{"compound": "cubic Ru (ruthenium)", "space_group": "Fm-3m, No. 225", "system": "constant hydrostatic P = −2 GPa, (111)[11-2] shear, other σij relaxed, stress and strain referenced to the state under P alone", "method": "DFT-r2SCAN", "remark": "past the first instability in r2SCAN", "enthalpy per atom relative to the unsheared state at a shear strain of 10.5% [meV/atom]": 69.2, "enthalpy per atom relative to the unsheared state at a shear strain of 14% [meV/atom]": 121.9, "enthalpy per atom relative to the unsheared state at a shear strain of 17.5% [meV/atom]": 185.0, "enthalpy per atom relative to the unsheared state at a shear strain of 21% [meV/atom]": 254.5, "enthalpy per atom relative to the unsheared state at a shear strain of 24.5% [meV/atom]": 324.6}